According to DFT-HSE06, Hg3V2O6 [#2] (carriers: holes) has a HSE06 hole effective mass along the lightest direction of 0.31 m_e, a largest principal hole effective mass (HSE06) of 41.02 m_e, an assured HSE06 hole DOS effective mass of 3.06 m_e, a HSE06 hole complexity factor of 7.7, an assured HSE06 complexity factor for holes of 7.7 and a minimum vertical separation between the two highest valence bands near the VBM (HSE06) of 1.63 eV. At the DFT-r2SCAN level, BaPd [#221] shows a crystallographic density D_x of 6.98 g/cm^3, a cohesive energy E_c of 3.58 eV atom⁻¹ and a total density of states (TDOS) at E_F of 0.055 per eV per atom.